First-principles data

PtCo2Rh3Al6 (space group Cmmm) by PET-OMat-S (machine-learned potential) → bulk modulus 181 GPa
Ga2Se2Te (space group I41md) by PET-MAD-S 1.6 (machine-learned potential) → bulk modulus 26 GPa
Sc6InN7 (space group I4/mmm) by SevenNet-l3i5 (machine-learned potential) → bulk modulus 193 GPa
LaPd4Sn2 (space group P42/mnm) by MACE-MPA-0 (machine-learned potential) → bulk modulus 97 GPa